Simulation summary

r2SCAN+rVV10 predicts that (Li, Ta)-codoped w-GaN with Li on 4.17% and Ta on 4.17% of cation sites (fully relaxed, one Ga<sub>44</sub>Li<sub>2</sub>Ta<sub>2</sub>N<sub>48</sub> SQS, uniform switching through the layered hexagonal (P6_3/mmc) structure) has a mean anion–cation relative displacement of 1.264 Å and a mean effective charge of an anion over its switching displacement of -2.98 e. r2SCAN+rVV10 predicts that (Ca, Zr)-codoped w-AlN with Ca on 8.33% and Zr on 8.33% of cation sites ((0001) epitaxial film, biaxial strain of +1%, alloy modelled by one Al<sub>40</sub>Ca<sub>4</sub>Zr<sub>4</sub>N<sub>48</sub> SQS, spatially uniform P reversal passing through hexagonal BN-like layers) has a mean anion–cation relative displacement of 1.092 Å and a mean effective charge of an anion over its switching displacement of -3.03 e. r2SCAN+rVV10 predicts that polar orthorhombic (Pca21) ZrO<sub>2</sub> with Y on 12.5% of the cation sites and W on 6.25% of the cation sites (zero stress, one Zr<sub>26</sub>Y<sub>4</sub>W<sub>2</sub>O<sub>64</sub> SQS supercell, coherent switching, oxygen moving across the cation planes, Pbcm pathway) has a mean anion–cation relative displacement of 0.739 Å and a mean effective charge of an anion over its switching displacement of -2.03 e. r2SCAN+rVV10 predicts that polar Pca2₁ Hf<sub>0.5</sub>Zr<sub>0.5</sub>O<sub>2</sub> containing Ag on 6.25% of cation sites together with compensating O-site vacancies on 4.69% of O sites (zero stress, single Hf<sub>15</sub>Zr<sub>15</sub>Ag<sub>2</sub>O<sub>61</sub> SQS, homogeneous polarization switching via the tetragonal phase) (remark: the tetragonal structure is distorted) has a mean anion–cation relative displacement of 0.383 Å and a mean effective charge of an anion over its switching displacement of -2.03 e. r2SCAN+rVV10 predicts that wurtzite AlN with Ga on 4.17% of the cation sites and Lu on 4.17% of the cation sites (stress-free, one quasi-random Al44Ga2Lu2N48 cell, uniform polarization reversal through the layered hexagonal structure) has a mean anion–cation relative displacement of 1.178 Å and a mean effective charge of an anion over its switching displacement of -2.97 e. r2SCAN+rVV10 predicts that polar orthorhombic (Pca21) HfO2 with Sc on 12.5% of the cation sites and compensating vacancies on 3.12% of the O sites ((001) film at +2% biaxial strain, one quasi-random Hf28Sc4O62 cell, uniform polarization reversal with the polar and spacer layers swapping roles) has a mean anion–cation relative displacement of 0.522 Å and a mean effective charge of an anion over its switching displacement of -1.88 e. r2SCAN+rVV10 predicts that (Mg, Hf)-codoped w-GaN with Mg on 16.7% and Hf on 16.7% of cation sites ((0001) epitaxial film, biaxial strain of 0%, alloy modelled by one Ga<sub>32</sub>Mg<sub>8</sub>Hf<sub>8</sub>N<sub>48</sub> SQS, spatially uniform P reversal passing through hexagonal BN-like layers) has a mean anion–cation relative displacement of 1.216 Å and a mean effective charge of an anion over its switching displacement of -3.00 e. r2SCAN+rVV10 predicts that La- and F-doped o-ZrO<sub>2</sub> (Pca2₁), La on 6.25% of cation sites and F on 3.12% of anion sites (zero stress, one Zr<sub>30</sub>La<sub>2</sub>O<sub>62</sub>F<sub>2</sub> SQS supercell, coherent switching, oxygen moving across the cation planes, Pbcm pathway) has a mean anion–cation relative displacement of 0.733 Å and a mean effective charge of an anion over its switching displacement of -1.96 e. r2SCAN+rVV10 predicts that polar Pca2₁ HfO<sub>2</sub> containing La on 6.25% of cation sites together with compensating O-site vacancies on 1.56% of O sites ((001) film, +2% biaxial strain, Hf<sub>30</sub>La<sub>2</sub>O<sub>63</sub> SQS cell, homogeneous polarization switching via Pbcm with O crossing the cation planes) has a mean anion–cation relative displacement of 0.732 Å and a mean effective charge of an anion over its switching displacement of -2.10 e. r2SCAN+rVV10 predicts that (Be, Ti)-codoped w-GaN with Be on 16.7% and Ti on 16.7% of cation sites (fully relaxed, one Ga<sub>32</sub>Be<sub>8</sub>Ti<sub>8</sub>N<sub>48</sub> SQS, uniform switching through the layered hexagonal (P6_3/mmc) structure) has a mean anion–cation relative displacement of 1.219 Å and a mean effective charge of an anion over its switching displacement of -2.97 e. r2SCAN+rVV10 predicts that polar Pca2₁ HfO<sub>2</sub> containing Gd on 12.5% of cation sites together with compensating O-site vacancies on 3.12% of O sites ((001) film, -2% biaxial strain, Hf<sub>28</sub>Gd<sub>4</sub>O<sub>62</sub> SQS cell, homogeneous polarization switching via Pbcm with O crossing the cation planes) has a mean anion–cation relative displacement of 0.759 Å and a mean effective charge of an anion over its switching displacement of -1.98 e. r2SCAN+rVV10 predicts that polar Pca2₁ HfO<sub>2</sub> containing Gd on 6.25% of cation sites together with compensating O-site vacancies on 1.56% of O sites (ε = +2% (biaxial), (111) film, Hf<sub>30</sub>Gd<sub>2</sub>O<sub>63</sub> SQS supercell, uniform P reversal along the tetragonal-mediated path) (remark: the tetragonal structure is no minimum here, so the path may pass by others) has a mean anion–cation relative displacement of 0.494 Å and a mean effective charge of an anion over its switching displacement of -1.93 e. r2SCAN+rVV10 predicts that polar orthorhombic (Pca21) ZrO<sub>2</sub> with La on 6.25% of the cation sites and Nb on 6.25% of the cation sites ((001) film, +2% biaxial strain, Zr<sub>28</sub>La<sub>2</sub>Nb<sub>2</sub>O<sub>64</sub> SQS cell, homogeneous polarization switching via Pbcm with O crossing the cation planes) has a mean anion–cation relative displacement of 0.778 Å and a mean effective charge of an anion over its switching displacement of -2.07 e. r2SCAN+rVV10 gives polar orthorhombic (Pca21) ZrO2 with Gd on 12.5% of the cation sites and compensating vacancies on 3.12% of the O sites ((001) film at +2% biaxial strain, one quasi-random Zr28Gd4O62 cell, uniform polarization reversal with the polar and spacer layers swapping roles) (remark: a more distorted form of the stress-free polar phase is lower) a mean anion–cation relative displacement of 0.452 Å and a mean effective charge of an anion over its switching displacement of -1.91 e. r2SCAN+rVV10 predicts that polar orthorhombic (Pca21) ZrO<sub>2</sub> with La on 6.25% of the cation sites and Ta on 6.25% of the cation sites (ε = -2% (biaxial), (001) film, Zr<sub>28</sub>La<sub>2</sub>Ta<sub>2</sub>O<sub>64</sub> SQS supercell, uniform P reversal along the tetragonal-mediated path) has a mean anion–cation relative displacement of 0.586 Å and a mean effective charge of an anion over its switching displacement of -2.05 e. r2SCAN+rVV10 gives polar orthorhombic (Pca21) HfO<sub>2</sub> with Al on 12.5% of the cation sites and Mo on 6.25% of the cation sites (zero stress, single Hf<sub>26</sub>Al<sub>4</sub>Mo<sub>2</sub>O<sub>64</sub> SQS, homogeneous polarization switching via the tetragonal phase) (remark: the tetragonal structure is distorted) a mean anion–cation relative displacement of 0.419 Å and a mean effective charge of an anion over its switching displacement of -1.90 e. r2SCAN+rVV10 gives polar Pca2₁ HfO<sub>2</sub> containing Tm on 12.5% of cation sites together with compensating O-site vacancies on 3.12% of O sites (zero stress, single Hf<sub>28</sub>Tm<sub>4</sub>O<sub>62</sub> SQS, homogeneous polarization switching via the tetragonal phase) a mean anion–cation relative displacement of 0.422 Å and a mean effective charge of an anion over its switching displacement of -1.99 e. r2SCAN+rVV10 gives wurtzite AlN with Zn on 16.7% of the cation sites and Zr on 16.7% of the cation sites ((0001) film at -3% biaxial strain, one quasi-random Al32Zn8Zr8N48 cell, uniform polarization reversal through the layered hexagonal structure) a mean anion–cation relative displacement of 1.293 Å and a mean effective charge of an anion over its switching displacement of -2.88 e. r2SCAN+rVV10 gives polar Pca2₁ Hf<sub>0.75</sub>Zr<sub>0.25</sub>O<sub>2</sub> containing Sr on 3.12% of cation sites together with compensating O-site vacancies on 1.56% of O sites (zero stress, one Hf<sub>23</sub>Zr<sub>8</sub>SrO<sub>63</sub> SQS supercell, coherent switching, oxygen moving across the cation planes, Pbcm pathway) a mean anion–cation relative displacement of 0.686 Å and a mean effective charge of an anion over its switching displacement of -2.03 e. r2SCAN+rVV10 gives polar orthorhombic (Pca21) ZrO2 with Sc on 6.25% of the cation sites and Mo on 3.12% of the cation sites (stress-free, one quasi-random Zr29Sc2MoO64 cell, uniform polarization reversal through the tetragonal structure) a mean anion–cation relative displacement of 0.568 Å and a mean effective charge of an anion over its switching displacement of -1.97 e. r2SCAN+rVV10 predicts that polar Pca2₁ ZrO<sub>2</sub> containing Mg on 6.25% of cation sites together with compensating O-site vacancies on 3.12% of O sites ((001) film, 0% biaxial strain, Zr<sub>30</sub>Mg<sub>2</sub>O<sub>62</sub> SQS cell, homogeneous polarization switching via Pbcm with O crossing the cation planes) (remark: the polar phase is strongly distorted; includes an atom's hop to another site) has a mean anion–cation relative displacement of 0.808 Å and a mean effective charge of an anion over its switching displacement of -2.00 e. r2SCAN+rVV10 predicts that (Sr, Ge)-codoped w-AlN with Sr on 4.17% and Ge on 4.17% of cation sites (fully relaxed, one Al<sub>44</sub>Sr<sub>2</sub>Ge<sub>2</sub>N<sub>48</sub> SQS, uniform switching through the layered hexagonal (P6_3/mmc) structure) has a mean anion–cation relative displacement of 1.191 Å and a mean effective charge of an anion over its switching displacement of -2.97 e. r2SCAN+rVV10 predicts that polar Pca2₁ Hf<sub>0.5</sub>Zr<sub>0.5</sub>O<sub>2</sub> containing Eu on 12.5% of cation sites together with compensating O-site vacancies on 3.12% of O sites (zero stress, one Hf<sub>14</sub>Zr<sub>14</sub>Eu<sub>4</sub>O<sub>62</sub> SQS supercell, coherent switching, oxygen moving across the cation planes, Pbcm pathway) has a mean anion–cation relative displacement of 0.769 Å and a mean effective charge of an anion over its switching displacement of -2.01 e. r2SCAN+rVV10 predicts that wurtzite AlN with Mg on 8.33% of the cation sites and Ti on 8.33% of the cation sites ((0001) film at -1% biaxial strain, one quasi-random Al40Mg4Ti4N48 cell, uniform polarization reversal through the layered hexagonal structure) has a mean anion–cation relative displacement of 1.188 Å and a mean effective charge of an anion over its switching displacement of -2.97 e. r2SCAN+rVV10 gives polar Pca2₁ Hf<sub>0.5</sub>Zr<sub>0.5</sub>O<sub>2</sub> containing Tb on 12.5% of cation sites together with compensating O-site vacancies on 3.12% of O sites (zero stress, one Hf<sub>14</sub>Zr<sub>14</sub>Tb<sub>4</sub>O<sub>62</sub> SQS supercell, coherent switching, oxygen moving across the cation planes, Pbcm pathway) a mean anion–cation relative displacement of 0.771 Å and a mean effective charge of an anion over its switching displacement of -2.01 e.